First-principles data

Crystal  Case  Method  Remark  Segregation energy at the most stable site, relative to a substitutional site in bulk IrAl (negative = favorable segregation) [eV]
Ir-site Ta at the [11̄0] symmetric tilt Σ3 (111) grain boundary in CsCl-type IrAl  A = 0.62 nm² per solute  RPBE  not checked against measurements  -1.29